According to r2SCAN, PuCuSn (Pnma, #62) has a modulus of rigidity of 44 GPa and a Young's modulus (Y) of 110 GPa. At the r2SCAN level, Ce2PtIn8 (P4/mmm, #123) shows a ρ of 8.49 g/cm³, an E_coh per atom of 3.57 eV per atom and a N(EF) of 0.51 per eV per atom. At the r2SCAN level, ordered Cs0.75Rb0.25O (C2, #5) shows an enthalpy of formation of -1.12 eV per atom. According to r2SCANh, CsAuS2 (C2/c, #15) has a calculated minimum direct band gap of 2.46 eV, a ρ of 4.92 g/cm³ and a ΔE vs. competing phases of 36 meV atom⁻¹. At the r2SCAN level, tetragonal iron chromite shows a ρ of 5.10 g/cm³ and a ΔE vs. competing phases of 6 meV atom⁻¹. Measurements on FeCr2O4 (chromite, spinel, Fd-3m) find a density of 5.09 g/cm³ (X-ray density). At the r2SCAN level, LuMn2P2 (I4/mmm) shows an average volume per atom of 14.1 Å^3/atom. At the r2SCAN level, Li3Mn5N8 (R-3m) shows an average volume per atom of 8.5 Å^3/atom. At the r2SCAN+rVV10 level, ZnCo(OH)4 (Cm, #8) shows an average volume per atom of 7.9 Å^3/atom.